Simulation summary

DFT-r2SCAN predicts that a neutral missing Ti atom in Ir9Ti2Zn (P4/mmm, tetragonal) (under titanium-rich conditions) has a defect formation enthalpy ΔHf of 5.65 eV.
DFT-HSE06 gives C on O's site next to Ca on Hf's site in monoclinic HfO2 (P21/c) a metastable (3+/2+) thermodynamic transition level above the valence band edge of 1.86 eV, a metastable (3+/2+) thermodynamic transition level below the conduction band edge of 3.83 eV, a metastable (−/2−) thermodynamic transition level above the valence band edge of 3.77 eV, a metastable (−/2−) thermodynamic transition level below the conduction band edge of 1.92 eV, a metastable (2−/3−) thermodynamic transition level above the valence band edge of 3.73 eV and a metastable (2−/3−) thermodynamic transition level below the conduction band edge of 1.95 eV.
DFT-r2SCAN gives the (02-21) CaIrO6Sr3 surface (R-3c, rhombohedral) (O-terminated, with SrCaO (out of SrCaO2) and O beneath, from the bulk band edges) a VBM depth below vacuum of 2.93 eV.
r²SCAN with HSE06 band edges predicts that an O self-interstitial in Bi4O11Ta2 (P-1, triclinic) (remark: further charges may be stable) has a no. of unpaired e⁻ (charge +2) of 0.00, a no. of unpaired e⁻ (charge -1) of 1 and a no. of unpaired e⁻ (charge -2) of 0.00.
r²SCAN with HSE06 band edges gives Zr vacancy in Hf7ZrO16 (P-1) (remark: further charges may be stable) a no. of unpaired e⁻ (charge +1) of 1, a no. of unpaired e⁻ (charge 0) of 0.00, a no. of unpaired e⁻ (charge -3) of 1 and a no. of unpaired e⁻ (charge -4) of 0.00.
DFT-r2SCAN gives the (1 1 0) FLiN8Si4Sr4 surface (P4nc, tetragonal) (terminated by a half layer of N, with Si beneath, from the bulk band edges) a VBM depth below vacuum of 4.14 eV.
DFT-r2SCAN predicts that the (1 1 0) Ca3OSi surface (Imma, orthorhombic) (terminated by a half layer of CaSi, with Ca beneath) has an E_surf of 1.13 J/m².
DFT-r2SCAN gives the (1 0 1) AgIr4Sc5 surface (P4/mmm, tetragonal) (ScIr-terminated, with ScIr and ScAg beneath) a mean of the two principal surface stresses (tension positive) of 0.9 N/m.
DFT-r2SCAN predicts that the (0 0 1) CaNbO4 surface (P-1, triclinic) (terminated by 2 O, with Ca beneath) has a mean of the two principal surface stresses (tension positive) of 0.2 N/m.
r²SCAN+U predicts that Cr3O10Sr4 (I4/mmm, tetragonal) has a closest Cr–O contact distance of 1.87 Å and a closest Sr–O contact distance of 2.52 Å.
DFT-r2SCAN predicts that the (1 1 0) B2GeIr5Mg2 surface (P4/mbm, tetragonal) (terminated by a half layer of Ge, with MgIr2 beneath) has a vertical relaxation of surface germanium (negative towards the centre of the slab) of -0.16 Å.
DFT-r2SCAN predicts that the (0 1 0) MnTe2 surface (Pnnm, orthorhombic) (Te-terminated, with Mn beneath) has a workfunction of 4.41 eV.
r²SCAN with HSE06 band edges gives a Ge-on-Al antisite in AlGeS3Tl (P21/m, monoclinic) (remark: further charges may be stable) a (+/−) thermodynamic transition level above the valence band edge of 0.20 eV and a (+/−) thermodynamic transition level below the conduction band edge of 0.91 eV.
r²SCAN+rVV10 with HSE06 band edges gives a missing Se atom in Cd3HgSe4 (P-43m, cubic) (at the chemical potential limit most favorable to the defect) a defect formation energy ΔHD,q (q = +2, EF = EV) of 0.42 eV, a defect formation energy ΔHD,q (q = 0, EF = EV) of 1.79 eV and a defect formation energy ΔHD,q (q = -1, EF = EV) of 3.51 eV.
r²SCAN with HSE06 band edges predicts that a Ni-on-Ag substitution in Ag2BaF2SrTe2 (P4mm, tetragonal) (at the chemical potential limit most favorable to the defect) has a defect formation energy ΔHD,q (q = +2, EF = EV) of 0.42 eV, a defect formation energy ΔHD,q (q = +1, EF = EV) of 0.20 eV, a defect formation energy ΔHD,q (q = 0, EF = EV) of 0.92 eV and a defect formation energy ΔHD,q (q = -1, EF = EV) of 2.49 eV.
r²SCAN+rVV10 with HSE06 band edges predicts that a Mg-on-In substitution in AlAs2In (R3m, rhombohedral) (at the chemical potential limit most favorable to the defect) has a defect formation energy ΔHD,q (q = 0, EF = EV) of 0.90 eV and a defect formation energy ΔHD,q (q = -1, EF = EV) of 0.94 eV.
DFT-r2SCAN predicts that Al on Zn's site next to a vacancy of In in InGaZnO4 (P2/m) (an ordered alloy) (remark: Al_Zn–v_In can rearrange into a lower defect) has a (−/2−) thermodynamic transition level above the valence band edge of 0.45 eV.
DFT-HSE06 predicts that F interstitial migration in HfO4Zr (Pc, monoclinic) (ordered ferroelectric, singly negative) has an E_mig along [0 0 1] of 0.83 eV.
CCSD(T) embedded in RPA+ gives Ga vacancy migration in Ga2O3 (β-phase, triply negative) (remark: In 90 sites r2SCAN's value is 1.57 eV, so it may not be converged with the cell's size; r2SCAN's value in the smaller cell, where this and the later corrections are taken, differs from the larger cell's by 0.43 eV; not checked against measurements) a migration barrier for the shortest hop (3.04 Å) of 1.18 eV.
r²SCAN+rVV10 with HSE06 band edges predicts that a Co-on-Cu substitution in AsCuO4 (C2/m, monoclinic) (chemical potentials set by the host's decomposition products) (remark: further charges may be stable) has a defect formation energy ΔHD,q (q = +2, EF = EV) of 0.34 eV, a defect formation energy ΔHD,q (q = +1, EF = EV) of -0.25 eV and a defect formation energy ΔHD,q (q = 0, EF = EV) of 0.64 eV.
r²SCAN+rVV10 with HSE06 band edges predicts that an O-on-Sb substitution in AuCa2Sb (Fm-3m, cubic) has a (0/−) thermodynamic transition level above the valence band edge of 0.00 eV and a (0/−) thermodynamic transition level below the conduction band edge of 0.36 eV.
DFT-HSE06 gives the (0 0 1) MgNi2O4 surface (I41/a, tetragonal) (Mg-terminated, with 2 O beneath, from the bulk band edges) a VBM depth below vacuum of 5.63 eV.
DFT-r2SCAN predicts that a single aluminum impurity atom in HfMn6Sn6 (P6/mmm, hexagonal) (remark: it replaces Sn; with a chemical potential of 0.0 eV for the replaced atom) has a ΔH_sol (elemental solute reference) of -0.35 eV.
r²SCAN+rVV10 gives the (0 1 0) C14H13AgBF4N5 surface (P-1, triclinic) (terminated by H (out of HF), with F, F (out of HF) and H beneath) an E_cleav of 18.6 meV/Å^2 and a mean of the two principal surface stresses (tension positive) of 0.0 N/m.